Computed values

r2SCAN ΔSCF on r2SCAN+rVV10 geometries predicts that a surface Al atom (bonded to 2 F and 3 O, and to C of the adsorbate; 0.8 Å below the adsorbate-free surface's top heavy atom) beside reacted CH2 (turned into CH2F (with F from the slab, on Al)) on fluorinated α-Al2O3(0001), with 15.3 bridging F per nm² (coverage 0.73 per nm²) (remark: its lab check passed, but had no case like this; other products may be lower) has a ΔBE(Al 2p3/2) vs. the substrate peak of -0.13 eV, an initial-state contribution to the Al 2p3/2 core-level shift relative to the substrate peak of -0.25 eV and a final-state contribution to the Al 2p3/2 core-level shift relative to the substrate peak of 0.12 eV.